formula  space group  case  functional  remark  specific surface energy [J/m2]
Ga2GeBi  I-42d  (1 1 0) surface, 8.5 Å thick layer  PBEsol  -  0.5
KScO2  P6_3/mmc  (11-20) surface, 8.0 Å thick layer  SG4  doubtful: it includes the strain energy of another functional's geometry  1.0
Ti2Mo  I4/mmm  (0 0 1) surface, 9.4 Å thick layer  LDA  doubtful: it includes the strain energy of another functional's geometry  1.7
YRhBi2  P4/nmm  (1 0 0) surface, 11.3 Å thick layer  BEEF-vdW  doubtful: it includes the strain energy of another functional's geometry  0.6
Sr2MgPt2Sn3  Cm  (0 1 0) surface, 11.1 Å thick layer  HSE06  doubtful: it includes the strain energy of another functional's geometry  0.9
Ba2SrFeO6  I4/m  (1 0 0) surface, 8.8 Å thick layer  r2SCAN  doubtful  1.0
Ca2Pd6Ge3  P-62m  (10-10) surface, 6.3 Å thick layer  PET-OMAD-S (machine-learned potential)  -  1.1
ScCoFeGe2  I-4m2  (1 0 0) surface, 7.7 Å thick layer  PBEsol  doubtful  2.0
Y4CTe2  C2/m  (001) surface, 7.3 Å film  r2SCAN+SOC  doubtful: it includes the strain energy of another functional's geometry  0.5
AlTiSiN  P63mc  (10-10) surface, 12.3 Å film  PET-OMAD-S (machine-learned potential)  doubtful: the cells may differ in a second way, such as a distortion that only some of them made, so their differences needn't come from the stated change  1.5
HgS  Pmn2_1  (1 0 0) surface, 3.8 Å thick layer  LDA  doubtful: it includes the strain energy of another functional's geometry  0.2
HfTi4C5  I4/mmm  (1 1 0) surface, 8.7 Å thick layer  r2SCAN+rVV10  -  2.0